The Ca-H pair (Ca_Ga–H_i) in hexagonal gallium nitride (charge +1, spin 1/2, about C1 symmetry, nucleus: Ga with 4 N at 1.92 to 1.96 Å, 1.96 Å from the atom with the most spin) was studied in HSE06, where its quadrupole coupling eQVzz/h of ⁶⁹Ga equals 21.1 MHz, its field-gradient asymmetry η equals 0.45, its net spin on the atom (in its Voronoi cell) equals -0.008 electrons, its net s spin on the atom (in its PAW sphere) equals -0.006 electrons, its net p spin on the atom (in its PAW sphere) equals -0.011 electrons and its net d spin on the atom (in its PAW sphere) equals 0.009 electrons.
Within PBEsol on HSE06 geometries, Al on Ga's site next to Mg on Ga's site in beta-Ga2O3 (space group C2/m) (charge +1, spin 1, on the Ga site with 6 O at a mean 2.00 Å and the Ga site with 6 O at a mean 2.00 Å, about C1 symmetry, nucleus: Ga with 4 O at 1.81 to 1.92 Å, 1.92 Å from the atom with the most spin) is found to have a quadrupole coupling eQVzz/h of ⁶⁹Ga of 25.4 MHz and a net spin on the atom (in its Voronoi cell) of -0.003 electrons.